1. CaPd₂Au₄ (I4/mmm): PBEsol+DMFT calculated band gap 0.00 eV